Calculated properties

Within r²SCAN with HSE06 band edges, Sr vacancy in δ′-SrSiO3 in P21/c (site 4e at 0.22 0.1 0.13, in the growth that favours it most) (remark: further charges may be stable) is found to have a formation energy with Fermi level at valence band top (charge +2) of 3.34 eV, a formation energy with Fermi level at valence band top (charge +1) of 3.66 eV, a formation energy with Fermi level at valence band top (charge 0) of 4.37 eV, a formation energy with Fermi level at valence band top (charge -1) of 4.94 eV and a formation energy with Fermi level at valence band top (charge -2) of 7.14 eV.

Within r²SCAN with HSE06 band edges, an oxygen monovacancy in cubic BaZn3Sn4O12 in Im-3 (in the growth regime where the defect forms most readily) (remark: further charges may be stable) is found to have a formation energy with Fermi level at valence band top (charge +2) of -3.68 eV, a formation energy with Fermi level at valence band top (charge +1) of -1.03 eV and a formation energy with Fermi level at valence band top (charge 0) of 1.60 eV.

A phosphorus-on-arsenic antisite in cubic In4As3P in P-43m (in the growth regime where the defect forms most readily) was studied in r²SCAN+rVV10 with HSE06 band edges, where its formation energy with Fermi level at valence band top (charge 0) equals -0.01 eV.

S on In's site in BiInS3 in Pnma (in the growth that favours it most) was studied in r²SCAN+rVV10 with HSE06 band edges, where its formation energy with Fermi level at valence band top (charge +1) equals 0.30 eV, its formation energy with Fermi level at valence band top (charge 0) equals 1.65 eV and its formation energy with Fermi level at valence band top (charge -1) equals 3.05 eV.

Within r²SCAN with HSE06 band edges, a zinc-on-magnesium substitution in B1 MgS (in the growth regime where the defect forms most readily) is found to have a formation energy with Fermi level at valence band top (charge +2) of 0.90 eV, a formation energy with Fermi level at valence band top (charge +1) of 0.59 eV, a formation energy with Fermi level at valence band top (charge 0) of 0.75 eV, a formation energy with Fermi level at valence band top (charge -1) of 4.62 eV and a formation energy with Fermi level at valence band top (charge -2) of 8.98 eV.

An indium monovacancy in tetragonal AgMg2InS4 in I-42m (in the growth regime where the defect forms most readily) was studied in r²SCAN with HSE06 band edges (remark: further charges may be stable), where its formation energy with Fermi level at valence band top (charge +3) equals 1.38 eV, its formation energy with Fermi level at valence band top (charge +2) equals 1.74 eV, its formation energy with Fermi level at valence band top (charge +1) equals 1.72 eV, its formation energy with Fermi level at valence band top (charge 0) equals 3.03 eV, its formation energy with Fermi level at valence band top (charge -1) equals 4.58 eV and its formation energy with Fermi level at valence band top (charge -2) equals 6.48 eV.

Within r²SCAN with HSE06 band edges, a lanthanum-on-lead substitution in monoclinic Pb2(SO4)F2 in C2/c (in the growth regime where the defect forms most readily) (remark: further charges may be stable) is found to have a formation energy with Fermi level at valence band top (charge +1) of -2.05 eV.

Within r²SCAN with HSE06 band edges, a hydrogen interstitial in ordered inverse spinel Mg2TiO4 (in the growth regime where the defect forms most readily) is found to have a formation energy with Fermi level at valence band top (charge +1) of -1.99 eV, a formation energy with Fermi level at valence band top (charge 0) of 1.99 eV and a formation energy with Fermi level at valence band top (charge -1) of 7.18 eV.

Within r²SCAN+rVV10 with HSE06 band edges, an antimony monovacancy in tetragonal Ba4TiSb4 in P42/nmc (in the growth regime where the defect forms most readily) is found to have a formation energy with Fermi level at valence band top (charge +2) of 1.58 eV, a formation energy with Fermi level at valence band top (charge +1) of 2.09 eV, a formation energy with Fermi level at valence band top (charge 0) of 3.06 eV and a formation energy with Fermi level at valence band top (charge -1) of 4.50 eV.

Sn on Ga's site in GaPoBr in P21/c (in the growth that favours it most) was studied in r²SCAN+rVV10 with HSE06 band edges, where its formation energy with Fermi level at valence band top (charge +1) equals -0.46 eV, its formation energy with Fermi level at valence band top (charge 0) equals 0.72 eV and its formation energy with Fermi level at valence band top (charge -1) equals 2.20 eV.

Within r²SCAN with HSE06 band edges, Pd vacancy in PdP2 in C2/c (in the growth that favours it most) (remark: further charges may be stable) is found to have a formation energy with Fermi level at valence band top (charge 0) of 2.87 eV, a formation energy with Fermi level at valence band top (charge -1) of 3.02 eV and a formation energy with Fermi level at valence band top (charge -2) of 3.49 eV.

A chlorine-on-sulfur substitution in orthorhombic ErCuS2 in Pnma (4c site (0.3, 0.25, 0.26), most favorable growth conditions for this defect) was studied in r²SCAN with HSE06 band edges (remark: further charges may be stable), where its formation energy with Fermi level at valence band top (charge +1) equals -0.44 eV, its formation energy with Fermi level at valence band top (charge -1) equals 4.74 eV and its formation energy with Fermi level at valence band top (charge -3) equals 10.95 eV.